DFT results

At the DSH level, an arsenic substitutional on selenium (site 3 of 3) in Si₂SSe₃ [Cm] (1/18 substitution) shows a calculated largest gap near E_F of 2.680 eV, a calculated ε(lowest unoccupied) − ε(highest occupied) of 2.680 eV, a total spin moment per cell of 1 μ_B and a largest local magnetic moment (spin contribution) of 0.399 μ_B.